Computed values

Compound, Space group, Theory, Formation enthalpy [eV per atom]
Ba3 O4 Pd1, I4/mmm, GGA-PBEsol, -2.06
ordered V3Te0.5Se0.5, Pm-3, RPA@r2SCAN, -0.22